According to DFT (LDA), the (100) facet of GaNi2As (Pmn21) (6.9 Å slab) (remark: doubtful: it includes the strain energy of another functional's geometry) has a surface energy σ of 1.58 J/m2.
At the DFT-PBE level, the (100) facet of SnSrN2 (P4/nmm) (8.0 Å slab) shows a surface energy σ of 0.78 J/m2.
At the DFT-PBEsol level, the (110) facet of zinc-blende GaN (7.9 Å slab) shows a surface energy σ of 1.96 J/m2.
According to DFT-PBEsol, the (100) surface of In3P2Sb (Imm2) (8.7 Å film) (remark: doubtful: it includes the strain energy of another functional's geometry) has a surface energy σ of 0.54 J/m2.